DFT results

* Ca3Co4Ga2 (C2/m), (010) surface, 4.1 Å film: PBEsol mean NN distance 2.522 angstrom, extent of the slab's atomic coordinates along the surface normal 3.013 angstrom, shortest interatomic distance d_min 2.282 angstrom
* monoclinic W5Mo (C2/m), (110)-oriented surface, t_film = 12.0 Å: r2SCAN mean NN distance 2.657 angstrom, extent of the slab's atomic coordinates along the surface normal 10.61 angstrom, shortest interatomic distance d_min 2.563 angstrom